At the rMS-RPBEl level, AgCsH4N2 (Pm) shows a mean electron mass of 0.51 electron masses.